Simulation summary

When ordered Sn0.125Ge0.75Si0.125 (No. 156) is calculated with DFT (LDA), the formation energy is 0.1 eV per atom.
We ran PBE0 on BeZnTe2 (No. 26) and found that its theoretical band gap is 3.2 eV.
We ran DFT (LDA) on CdNbPt2 (No. 123) (remark: doubtful) and found that its mean Fermi velocity is 6.425 10⁵ m/s.
We ran PET-MAD-S 1.6+D3(BJ) (machine-learned potential) on SNF (P-421c) (at 4 GPa) and found that its lowest optical phonon at the zone centre (negative if imaginary) is 73.17 cm⁻¹.
When ordered AgGaS0.5Se1.5 (No. 5) is calculated with DFT-r2SCAN, the theoretical smallest direct gap is 1.066 eV.
When BaYCuS3 (No. 63) is calculated with HISS, the theoretical band gap is 2.5 eV.
When NiSnO3 (No. 148) (uniaxial ε_[11-20] = -2.25%, ε⊥ = 0) is calculated with DFT-HSE06, the largest spin moment on one atom is 1.748 μB, the energy relative to the unstrained cell is 5.853 meV/atom and the uniaxial stress, positive in tension is -7.599 GPa.
When Mg3SSe2 (No. 71) (pressurized to 10 GPa) is calculated with DFT-HSE06, the theoretical smallest direct gap is 3.165 eV.
When Pb2ZnSnTe4 (No. 166) (constrained to the Pb2CdSnTe4 lattice) is calculated with MACE-MPA-0 (machine-learned potential) (remark: without LO-TO splitting), the highest zone-center phonon frequency is 128 cm⁻¹.
We ran DFT-r2SCAN on CaLa2Cu (No. 99) and found that its resistivity times mean free path, ρλ (in the basal plane) is 17.18 10⁻¹⁶ Ω m² and its resistivity times mean free path, ρλ (along c) is 24.88 10⁻¹⁶ Ω m².
We ran DFT-PBEsol on Ru2Ni (No. 164) and found that its bulk modulus is 289 GPa.
When GaB4As2P2Sb (No. 1) is calculated with DFT-PBEsol (remark: doubtful), the mean electron effective mass is 0.30 electron masses.
When ordered In0.5Ga0.25Al0.25As (No. 82) (constrained to the In2GaAlP4 lattice) is calculated with DFT-r2SCAN, the mean distance to the nearest neighbour is 2.418 Å and the mean distance from the As site to its 4 nearest neighbours is 2.462 Å.
We ran DFT-r2SCAN on Nb4C2SeSTe2 (Cm) (+1% biaxial strain in the (100) plane) and found that its theoretical band gap is 0.0 eV.
We ran r2SCAN+rVV10 on Sr3PbO4 (No. 38) and found that its mean electron effective mass is 0.89 electron masses.
We ran MACE-MPA-0 (machine-learned potential) on Ti5MoCo4 (No. 123) (+0.75% biaxial strain parallel to (110)) and found that its energy relative to the unstrained cell is 0.934 meV/atom and its mean in-plane stress, positive in tension is 1.429 GPa.